Computed values

| formula | space group | system | method | remark | result |
|---|---|---|---|---|---|
| amorphous In-Zn oxide (In:Zn = 5:1) | - | In atom (bonded to 5 O; to 6 O without the defect; 2.44 Å from the defect) at an O vacancy (charge 0; the missing O was bonded to 3 In; nearest metals In at 2.3 Å, In at 2.3 Å, In at 2.4 Å, In at 2.8 Å and In at 3.2 Å) | LAK on r2SCAN geometries | such values missed their lab check, which had only other elements; a learned potential made the glass | C_Q (e²qQ/h) of ¹¹⁵In 233 MHz |
| Ru (ruthenium) | P6<sub>3</sub>/mmc | randomly distributed Zn_Ru substitutional defects, 12.0 defects per 100 lattice sites | r2SCAN on PBEsol geometries | - | estimated relative weight of Ru states in the Fermi-level PDOS 98 %; estimated relative weight of Zn states in the Fermi-level PDOS 2 % |
| gallium zinc oxide (amorphous, 5 Ga per 1 Zn) | - | O atom (bonded to 2 Ga and 1 Zn; 3.73 Å from the defect) at interstitial H (charge +1; as a hydroxyl; nearest metals Ga at 2.4 Å, Zn at 2.6 Å, Ga at 2.6 Å, Zn at 3.1 Å and Ga at 3.1 Å) | LAK on r2SCAN geometries | such values missed their lab check; a learned potential made the glass; includes a lasting rearrangement of the glass | nuclear quadrupole coupling constant C_Q of ¹⁷O 5.69 MHz |
| Hf(NH<sub>3</sub>)F<sub>3</sub>*-to-Hf(NH<sub>2</sub>)(HF)F<sub>2</sub>* step over the Hf/N-terminated HfN(100) facet | - | - | harmonic transition-state theory on r2SCAN+rVV10//rev-vdW-DF2 | the same calculation in rev-vdW-DF2 missed its lab check on barriers | log₁₀ of the forward rate constant k<sub>f</sub> (s⁻¹) at 200 °C -4.9; log₁₀ of the forward rate constant k<sub>f</sub> (s⁻¹) at 300 °C -1.8; log₁₀ of the forward rate constant k<sub>f</sub> (s⁻¹) at 400 °C 0.5; common logarithm of the rate constant of the back reaction in s⁻¹ at 300 °C 11.9 |
| amorphous In-Zn oxide (In:Zn = 1:5) | - | O atom (bonded to 1 In and 2 Zn; to 2 In and 2 Zn without the defect; 2.34 Å from the defect) at an O vacancy (charge +2; the missing O was bonded to 1 In and 2 Zn; nearest metals In at 2.1 Å, Zn at 2.3 Å, Zn at 2.4 Å, Zn at 3.1 Å and Zn at 3.1 Å) | HSE06 on r2SCAN geometries | such values missed their lab check; a learned potential made the glass | nuclear quadrupole coupling constant C_Q of ¹⁷O 4.35 MHz |
| a-InGaZnO (In:Ga:Zn = 3:1:1) | - | In atom (with a share of the trapped electrons; neighbours O at 2.09, 2.17, 2.26 and 2.31 Å; nearest metal In at 2.85 Å; 1.78 Å from the defect) at an O vacancy (charge 0; the missing O was bonded to 4 In; nearest metals In at 1.8 Å, In at 1.9 Å, In at 2.3 Å, In at 2.8 Å and Zn at 3.8 Å) | r2SCAN ΔSCF | not checked against measurements; a learned potential made the glass; the structure isn't a minimum in HSE06; includes a lasting rearrangement of the glass | E<sub>B</sub>(In 3d) − ⟨E<sub>B</sub>(In 3d, defect-free film)⟩ -0.08 eV |
| hydroxylated rutile SnO<sub>2</sub>(110), 4.7 OH_t and 4.7 OH_b per nm² | - | Zn atom (in C2H5Zn; bonded to C, and to 2 O of the surface) of the adsorbed product of the step O-H* + ZnEt2 → O-ZnEt* + C2H6, surface coverage 0.78 nm⁻² | PBEsol ΔSCF on r2SCAN+rVV10 geometries | not checked against measurements; the product may have lower forms | core-level Zn 2p3/2 binding-energy shift relative to Zn bonded to 2 C in gaseous ZnEt2 -1.23 eV |
| reaction IrCp(CO)2* → Ir(cyclo[CCHCHCHCH])(CO)2* + H* on Ir(211) | - | - | harmonic transition-state theory on r2SCAN+rVV10//rev-vdW-DF2 | the same calculation in rev-vdW-DF2 missed its lab check on barriers; an adsorbate's ring lies on the surface, and has nearly left its metal; it probably has a faster way to split | log10 of the reverse rate constant in s⁻¹ at 300 °C, per site at unit coverages -0.5 |
| indium zinc oxide (amorphous, 2 In per 1 Zn) | - | O atom (bonded to 3 In and 1 Zn; 3.88 Å from the defect) at interstitial H (charge -1; as H on metal; nearest metals Zn at 1.6 Å, Zn at 1.7 Å, In at 2.9 Å, In at 3.3 Å and Zn at 3.6 Å) | HSE06 on r2SCAN geometries | such values missed their lab check; a learned potential made the glass; usually not the lowest form at this charge; includes a lasting rearrangement of the glass | nuclear quadrupole coupling constant C_Q of ¹⁷O 1.99 MHz |
| gaseous Ru(OAc) | - | name: (acetato)ruthenium | G0W0@ωB97X-D3(BJ)//ωB97X-D3(BJ) | not checked against measurements | binding energy of occupied level 13 counted down from the HOMO, degenerate levels counted once 15.6 eV; binding energy of occupied level 14 counted down from the HOMO, degenerate levels counted once 17.5 eV; binding energy of occupied level 15 counted down from the HOMO, degenerate levels counted once 23.6 eV; binding energy of occupied level 16 counted down from the HOMO, degenerate levels counted once 29.3 eV; binding energy of occupied level 17 counted down from the HOMO, degenerate levels counted once 32.3 eV |
| SiC (silicon carbide) | P6<sub>3</sub>mc | Sc substituting for Si at the C-core basal-plane 30° Shockley partial, 4H polytype, Burgers vector 1/3⟨1-100⟩, line along ⟨11-20⟩, glide plane (0001), core structure: glide set, with its core atoms paired along the line, one defect per 12.3 Å of line | HSE06 on r2SCAN geometries | the same calculation in r2SCAN missed its lab check in Si | dislocation binding energy for a Fermi level 0.46 eV above the valence band maximum, positive if attractive 1.64 eV; dislocation binding energy for a Fermi level 2.39 eV above the valence band maximum, positive if attractive 0.96 eV |
| V<sub>2</sub>AlC (vanadium aluminum carbide) | P6<sub>3</sub>/mmc | Cd atom occupying a vanadium lattice site | r2SCAN meta-GGA | - | magnetic moment on the Cd atom 0 μB; defect relaxation volume 9.1 Å3; shortest cadmium-carbon distance 2.35 Å; shortest cadmium-aluminum distance 2.61 Å; shortest cadmium-vanadium distance 2.91 Å |
| wurtzite AlN | P63mc | Mg on Al's site next to Zr on Al's site, charge -1, spin 1/2, about Cs symmetry, nucleus: Al with 4 N at 1.86 to 1.91 Å, 3.3 Å from the atom with the most spin, mean of 2 alike | r2SCAN on HSE06 geometries | - | e²qQ/h of ²⁷Al -3.15 MHz; local spin population from Voronoi analysis 0.012 electrons |
| parallel-stacked bilayer ZnCl<sub>2</sub> of CdI<sub>2</sub> type with AbC–BcA layer sequence | - | site order: bottom to top, uppercase = anion | r2SCAN+rVV10 | rough, as the fitted sliding curve is poor | rigid-layer shear (C) mode frequency 17.5 cm^-1 |
| Ge(100)-(2×1), with one H on each dimer atom | - | etch step (*Ge)2(*GeH)Ge• + CH3Cl(g) → (*Ge)2(*GeH)GeCl + CH3(g) (the dangling bond taking Cl from CH3Cl), 1.28 nm² cell | HSE06-D3(BJ)//r2SCAN+rVV10 with a ωB97M-V cluster correction | not checked against measurements | ΔE<sub>ads</sub> prior to reaction (< 0 when bound) -0.28 eV; energy of the separated products relative to the separated reactants -0.01 eV; energy change on forming the adsorbed products from the separated reactants -0.06 eV; desorption energy of the gas-phase product 0.05 eV |
| NiAl | Pm-3m | randomly placed Si atoms on Al sites, 11.8 per 100 lattice sites, or 24% of the Al sites | GGA-PBEsol | - | atomic RMSD from ideal lattice sites 0.08 Å; maximum principal strain across cells, referenced to the volume-matched perfect crystal, with an uncertainty of up to 2 percentage points 0.4 % |
| the reaction 1/2 Ni(s) + HI(g) → 1/2 NiI2(s) + 1/2 H2(g) | - | - | r2SCAN+rVV10//rev-vdW-DF2 | not checked against measurements | ΔE<sub>elec</sub> of reaction -0.88 eV; Gibbs free energy of reaction at 200 °C and 1 bar partial pressure of each gas -0.43 eV; Gibbs free energy of reaction at 300 °C and 1 bar partial pressure of each gas -0.34 eV; Gibbs free energy of reaction at 400 °C and 1 bar partial pressure of each gas -0.26 eV |
| gaseous Cr(CO)4(PH3) | - | name: tetracarbonyl(phosphine)chromium | ωB97M-V without VV10//ωB97X-D3(BJ) | - | permanent dipole moment 4.47 D |
| Si<sub>2</sub>N<sub>2</sub>O (disilicon dinitride oxide) | Cmc2<sub>1</sub> | C atom occupying a N lattice site, spin magnetic moments of 0 and 1 μB in charge states +1 and 0, respectively | HISS | such barriers missed their lab check, and real ones can be far lower | classical hole trapping barrier from configuration-coordinate potential energy curves, defect charge 0 before capture 0.06 eV; Marcus hole-capture barrier, q = 0 0.07 eV |
| clean β-Si<sub>3</sub>N<sub>4</sub>(0001) surface | - | Cl atom (in Cl2HSi; bonded to Si, and to Si of the surface) of reacted SiHCl3 (split into Cl2HSi (on N and Si) and Cl (on Si)), surface coverage 0.67 nm⁻² | r2SCAN ΔSCF on r2SCAN+rVV10 geometries | not checked against measurements; the surface is metastable, as it has a lower form; other products may be lower | ΔBE(Cl 2p3/2) vs. Cl bonded to Si in SiHCl<sub>3</sub>(g) -0.09 eV; initial-state component of the Cl 2p3/2 binding energy shift with respect to Cl bound to Si in gaseous SiHCl<sub>3</sub> 1.61 eV; final-state contribution to the Cl 2p3/2 core-level shift relative to Cl bonded to Si in gas-phase SiHCl<sub>3</sub> -1.70 eV |
| ScAl | Pm-3m | Ni on Sc's site, rich limits set by the pure elements or spontaneous vacancies, ignoring other compounds | PBEsol on r2SCAN geometries | not checked against measurements; may not be converged with the cell's size | dissolution energy of Ni from bulk Ni (Sc-rich) 0.36 eV; dissolution energy of Ni from bulk Ni (Al-rich) -0.57 eV |
| pristine Pt(111) | - | band of the antisymmetric Pt-O stretch of O bonded to three Pt (2 modes per cell) at the reacting site after the step RuO4 → RuO3* + O*, cell area 1.1 nm² | GGA-PBEsol | such values missed their lab check in r2SCAN+rVV10; the product may have lower forms | intensity-weighted average harmonic wavenumber 399 cm^-1 |
| monoclinic zirconia | - | Ga–N defect pair (Ga<sub>Zr</sub>–N<sub>O</sub>), charge +1, spin 1/2, on the O site with 3 Zr at a mean 2.09 Å, about C1 symmetry, nucleus: Zr with 7 O at 2.01 to 2.38 Å and 1 N at 2.95 Å, 2.95 Å from the atom with the most spin | DD-PBE0 on HSE06 geometries | this charge is never the stable one; the isotropic part is numerically unsure by about 3 MHz; the isotropic part lacks core polarization | isotropic ⁹¹Zr HFCC -4.74 MHz |
| Zn_2 on fully CH<sub>3</sub>-terminated Si(111) (one CH<sub>3</sub> on each top Si atom) | - | putative global minimum, unreacted with the surface | r2SCAN+rVV10 | this method missed its lab check | per-atom dissociation energy of the supported cluster into isolated adatoms 0.06 eV; energy to remove one atom from the cluster as an isolated adatom 0.11 eV; energy per atom relative to the bulk metal 1.52 eV; per-atom atomisation energy of the adsorbed cluster into gas-phase atoms, leaving the clean slab 0.16 eV |